DFT results

Crystal & Space group & Theory & Result \\
\hline
tetragonal Rb$_4$SbBr & No. 123 & HSE & computed smallest direct gap 0.77 eV \\
tetragonal Bi$_2$Th$_3$O$_7$Se$_2$ & No. 129 & r2SCAN+rVV10 & heat of formation -2.99 eV/atom \\